First-principles data

N-type conduction in CdGeAsP (I2₁2₁2₁, no. 24) was studied in r²SCAN + SOC (remark: The undoped crystal's own electrons and holes change the coefficient by 10 μV/K or more up to 10¹⁸ per cm³ at 900 K, and the second set's often at heavier doping and lower temperature too. Those values hang on the gap, and on giving electrons and holes the same relaxation time. r2SCAN usually makes a gap too narrow. HSE06 gives these bands a gap of 1.07 eV), where its peak relaxation-time-normalized power factor at 300 K with S at least 100 μV K⁻¹ in absolute value equals 0.92 ×10¹⁰ W/(m K² s). AgCu₂F₆ (C2/m, no. 12) (temperature: 300 K) was studied in r2SCAN meta-GGA, where its frequency at which the normalised accumulated lattice thermal conductivity reaches 50% equals 53 cm^-1 and its frequency at which the normalised accumulated lattice thermal conductivity reaches 90% equals 173 cm^-1. Within r2SCAN meta-GGA, α'-Sr₂SiO₄ (Pnma, no. 62) (remark: has imaginary modes) is found to have a largest imaginary phonon frequency of -61 cm^-1, a maximum phonon frequency of 1033 cm^-1 and a highest Γ-point LO phonon wavenumber of 1033 cm^-1. Within HSE06 hybrid DFT, SmCdGa (P-62m) is found to have an intrinsic Seebeck coefficient along the a axis at 300 K of -5 μV K⁻¹, an intrinsic Seebeck coefficient along the a axis at 600 K of -14 μV K⁻¹, an intrinsic Seebeck coefficient along the a axis at 900 K of -24 μV K⁻¹, an intrinsic Seebeck coefficient along the c axis at 300 K of -18 μV K⁻¹, an intrinsic Seebeck coefficient along the c axis at 600 K of -28 μV K⁻¹ and an intrinsic Seebeck coefficient along the c axis at 900 K of -24 μV K⁻¹.